The reaction [C4H9S]* + Mo(cht)(CO)3 → [C4H9S]Mo(cht)(CO)2* + CO (Mo(cht)(CO)3 = tricarbonyl(cycloheptatriene)molybdenum) at a full inhibitor layer of butanethiol (bound by BuSH → C4H9S* + ½ H2; 5.9 per nm²), less one molecule per cell, on bare Mo(110) (1.54 nm² cell) was studied in r2SCAN+rVV10 (remark: not checked against measurements; a structure isn't fully relaxed; from a constrained structure, not a true saddle), where its saddle-point energy relative to the isolated reactants equals 4.02 eV and its activation barrier from the adsorbed state equals 4.66 eV.
CH2CCCH adsorbed on Rh(211) was studied in r2SCAN+rVV10//rev-vdW-DF2 (remark: the same calculation in rev-vdW-DF2 missed its lab check; the slab's lower magnetic state isn't used), where its energy of formation from CH4(g) and H2(g) equals 3.89 eV.
Within rev-vdW-DF2, O* on Al/Rh-terminated RhAl(110) (adsorbate density 5.3 O nm⁻² (4/cell), lowest-energy position of the weakest-bound atom, remaining adsorbates on the surface) is found to have a maximum displacement of a substrate atom due to all O atoms in the supercell of 0.24 Å and a lattice distortion energy of the host per cell, induced by all O atoms together of 0.76 eV.
Within harmonic transition-state theory on RPBE//rev-vdW-DF2, the bond scission of adsorbed Al(C2H5)I2 that gives AlI2* and C2H5* on the Al-terminated (110) surface of Al3Ti is found to have a log10 of the forward rate constant in s⁻¹ at 200 °C of 8.3, a log10 of the forward rate constant in s⁻¹ at 300 °C of 9.0, a log10 of the forward rate constant in s⁻¹ at 400 °C of 9.5, a log10(k_rev/s⁻¹) at 300 °C, per site at unit coverages of 9.1 and a log10 of the reaction probability per gas-surface collision at 300 °C of -1.1.